Compound  System  Theory  Remark  Result
bare W(110) surface  reaction MoCl5 → MoCl4* + Cl* at a full inhibitor layer of C6H6 (bound by C6H6 → C6H5* + ½ H2; 2.7 per nm²), 1.48 nm² cell  r2SCAN+rVV10  the inhibitors move aside, over an unknown barrier  Bader charge of the reacting Mo atom at the transition state 1.37 e; Bader charge of the reacting Cl atom at the transition state -0.61 e
gas-phase dissociative ionization e⁻ + BMe(NEtMe) → B(NEtMe) + CH3⁺ + 2 e⁻  -  PBE0-D3(BJ)//ωB97X-D3(BJ)  not checked against measurements  0 K thermochemical threshold energy 13.14 eV
rutile TiO2 with 2 Al for Ti and 1 O vacancy in 8 formula units  lowest arrangement found, (001) film at 0% biaxial strain, space group Cm  DD-PBE0 on r2SCAN+rVV10 geometries  not checked against measurements  calculated band-gap energy 3.8 eV
the gas-phase ion-pair formation e⁻ + WH2 → WH⁺ + H⁻ + e⁻  -  r2SCAN-D4//ωB97X-D3(BJ)  not checked against measurements  0 K thermochemical threshold energy 10.36 eV
the gas-phase dissociative ionization e⁻ + InF3(CO) → InF2(CO)⁺ + F + 2 e⁻  -  B2GP-PLYP-D3(BJ)//ωB97X-D3(BJ)  not checked against measurements  0 K thermochemical threshold energy 12.82 eV
gas-phase ligand exchange between SiH2Cl2 and AlH3 to form SiH3Cl and AlH2Cl  -  ωB97M-V//ωB97X-D3(BJ)  not checked against measurements  activation enthalpy at 298 K relative to the separated reactants on the singlet surface 0.8 kJ/mol
OH adsorbed on Rh(111) precovered with 7.0 Cl per nm²  1.01 nm² cell  rev-vdW-DF2  -  adsorbate net charge from Bader charge analysis -0.38 e; work function change upon adsorption, ΔΦ 0.20 eV; highest harmonic vibrational frequency of the adsorbate 3150 cm⁻¹
α-quartz SiO2  vacancy–B complex (v_O–B_Si), charge +1, C1 symmetry, local vibrational mode: the highest of 4, mainly a stretch of O-B  PBEsol at r2SCAN's lattice  its lab check passed, but had no case like this  ω_harm 1369 cm⁻¹
rutile TiO2  (110) film strained 50% of the way to the lattice of RhO2, space group Cmm2, the ideal rutile cell's axes a ≤ b  LDA  not checked against measurements; functionals disagree on how polar it is; its symmetry isn't settled; undoped rutile TiO2 comes out much too soft  average polar shift of Ti in the a direction 0.000 angstrom; average polar shift of Ti in the b direction 0.000 angstrom; avg. Ti polar shift ∥ c 0.007 angstrom
amorphous HfO2 surface bearing 6.7 OH groups per nm²  benzaldehyde adsorbed, 1.19 nm² cell  transition-state theory on HSE06-D3(BJ)//r2SCAN+rVV10  not checked against measurements; one patch of a glass that a learned potential made  activation energy for molecular desorption from the Arrhenius equation at 250 °C 1.34 eV; log10 k_des (k_des in s⁻¹) for desorption of the intact molecule at 150 °C 2.1; log10 k_des (k_des in s⁻¹) for desorption of the intact molecule at 250 °C 5.1; log10 k_des (k_des in s⁻¹) for desorption of the intact molecule at 350 °C 7.2; log10 k_des (k_des in s⁻¹) for desorption of the intact molecule at 450 °C 8.6
homogeneous gas-phase protolytic reaction between TiI4 and H2O2 producing Ti(OOH)I3 and HI  -  ωB97X-D3(BJ)  -  Ti–O internuclear separation for the new bond in the first-listed product 1.83 angstrom; Mayer bond order of the first product's new titanium–oxygen bond 1.39; Hirshfeld partial charge on the Ti atom of the first product 0.27 e; length of the newly formed H–I bond in the second product 1.61 angstrom; Mayer bond order (MBO) of the newly formed H–I bond in the second product 0.99
Ir(acac)(CO)2 adsorbed on Ir(111) precovered with 2.5 acac per nm²  1.61 nm² cell, acac: acetylacetonate  r2SCAN+rVV10//rev-vdW-DF2  a rough estimate, and no saddle; the path's top lies elsewhere  energy cost of forcing the molecule through the layer, with respect to the gas 0.47 eV